First-principles data

formula; case; method; remark; result
Ar at the Σ5 (310)/[001] symmetric tilt GB in body-centred cubic Mo; substituting on the most open Mo site, one solute atom per 0.78 nm²; r²SCAN; this method missed its lab check; segregation energy from a substitutional site in bulk Mo (negative if bound) -1.83 eV
Ni at the coincidence interface of Mo(110) with two sheets of graphene; one solute atom per 1.12 nm², matched at 16:22 surface cells, rotated by 6.2°, graphene strained by -0.1% and -2.6%; RPBE+D4; "not checked against measurements; an idealized interface, with no sites tried inside the graphene; its dispersion energy is unsure; its electronic state is unsure"; segregation energy from a substitutional site in bulk Mo (negative if bound) (most stable site) -0.92 eV
Mg at the coincidence interface of Mo(110) with bcc Ta(110); one solute atom per 0.63 nm², matched at 9:8 surface cells, rotated by 19.5°, Ta strained by 1.1% and 1.1%; r²SCAN; "not checked against measurements; an idealized interface, with no sites tried inside the Ta; an atom of the conductor has entered the other material"; segregation energy from a substitutional site in bulk Mo (negative if bound) (most stable site) 0.14 eV
Zn at the coincidence interface of Mo(110) with Ti-terminated TiN(111); substituting on the most compressed Mo site, one solute atom per 0.98 nm², matched at 14:13 surface cells, rotated by 0.8°, TiN strained by 0.2% and -2.7%; r²SCAN; "not checked against measurements; an idealized interface, with no sites tried inside the TiN"; segregation energy from a substitutional site in bulk Mo (negative if bound) 0.22 eV
Ru solute at the CSL-matched Mo(110)‖Ti(0001) interface; one solute atom per 1.05 nm², matched at 15:14 surface cells, rotated by 0.4°, Ti strained by 1.4% and -0.6%; PBEsol; "not checked against measurements; an idealized interface, with no sites tried inside the Ti; the partner has distorted; may depend strongly on the coverage"; segregation energy from a substitutional site in bulk Mo (negative if bound) (most stable site) -2.60 eV
Co solute at the CSL-matched Mo(110)‖Ru(0001) interface; one solute atom per 1.05 nm², matched at 15:16 surface cells, rotated by 24.7°, Ru strained by 3% and 0.9%; PBEsol; "not checked against measurements; an idealized interface, with no sites tried inside the Ru"; segregation energy from a substitutional site in bulk Mo (negative if bound) (most stable site) -0.59 eV
Ni at the coincidence interface of Mo(110) with N-terminated wurtzite AlN(000-1); substituting on the most open Mo site, one solute atom per 0.84 nm², matched at 6:5 surface cells, rotated by 19.5°, AlN strained by 1.4% and -0.6%; r²SCAN; "not checked against measurements; an idealized interface, with no sites tried inside the AlN"; segregation energy from a substitutional site in bulk Mo (negative if bound) -0.09 eV